tetragonal PdPtCo6 (space group P4/mmm, tetragonal), uniaxial strain ∥ [110]: +3.6%, transverse dimensions constant by EAM (force field) => uniaxial stress (tension positive) 9.118 GPa
trigonal Al6OsReU4 (space group P-3m1, trigonal), uniaxial strain ∥ [0001]: +4.5%, transverse dimensions constant by MS-B86bl => net magnetization 0.8 μB per atom
orthorhombic ordered Mg0.5Zn0.5Te (space group Pmn21, orthorhombic), +3% [100] uniaxial strain by hybrid DFT (HSE06) => maximum first-shell bond length around zinc 2.713 Å, average strain perpendicular to the loading direction -0.885 %
tetragonal CoLaC2 (space group P4/nmm, tetragonal), in the unit cell of ScCoC2 by DFT (LDA) => N(E) within ~0.2 eV of EF 0.374 states/eV per atom
rock-salt GaSb by HSEsol+SOC => N(E) within ~0.2 eV of EF 0.416 states/eV per atom, avg. Fermi velocity vF 13.07 10⁵ m/s
orthorhombic ordered K2CuAs0.5Sb0.5 (space group Amm2, orthorhombic) by DFT (LDA) => me* 0.25 m_e
zinc-blende CdSe, biaxially strained by +2.4% in the (110) plane by AM05 => mh* (harmonic average over directions) 0.133 m_e, E_strained − E_unstrained 7.863 meV atom⁻¹, direction-averaged in-plane stress σip (positive for tension) 1.861 GPa [experiment: unstrained CdSe (P63mc): hole mass = 0.6 m_e (density-of-states)]
orthorhombic InPd5 (space group Cmmm, orthorhombic) by DFT (r2SCAN) => theoretical VBM–CBM gap 0.0 eV
cubic InPtMnTi (space group F-43m, cubic) by DFT-PBEsol (remark: doubtful) => net magnetization 0.5 μB per atom
tetragonal CuFe4Sc5 (space group P4/mmm, tetragonal) by hybrid DFT (HSE06) (remark: doubtful: the cell isn't fully relaxed) => net magnetization 1.0 μB per atom
orthorhombic Al2CoSO8 (space group Cmmm, orthorhombic) by MS1 => net magnetization 0.1 μB per atom
SrVF6 (space group C2/m), on the lattice of SrMoF6 by DFT-PBEsol => mean nearest-neighbour distance 1.934 Å, average of the 6 shortest interatomic distances from the V site 1.858 Å
tetragonal Ni2WSi2 (space group I4/mmm, tetragonal) by DFT (r2SCAN) => formation enthalpy -0.2 eV/atom
monoclinic Fe4Mn (space group C2/m, monoclinic), biaxially strained by +3.6% in the (001) plane by DFT-PBEsol => N(E) within ~0.2 eV of EF 0.913 states/eV per atom, spin polarization around the Fermi energy 39.40 %, highest spin magnetic moment among all atomic sites 2.283 μ_B, E_strained − E_unstrained 36.45 meV atom⁻¹, direction-averaged in-plane stress σip (positive for tension) 14.27 GPa
tetragonal NbRb3O8 (space group I-42m, tetragonal) by DFT-PBEsol => theoretical VBM–CBM gap 2.8 eV
tetragonal FeRu2Nb (space group P4/mmm, tetragonal) by PBEsol+SOC => N(E) within ~0.2 eV of EF 0.805 states/eV per atom, highest spin magnetic moment among all atomic sites 3.025 μ_B, largest absolute orbital contribution to an atom's magnetic moment 0.068 μ_B